Calculated properties

With r2SCAN+D3(BJ), we obtain for a two-dimensional structure of Sn3S2Se4 in C2/m (2 monolayers) a valence band maximum below the vacuum level of 6.39 eV. With WC, we obtain for Si_Al in a sheet of AlCl3 (aluminium chloride) (1-in-8 replacement) a valence band maximum below the vacuum level of 5.50 eV.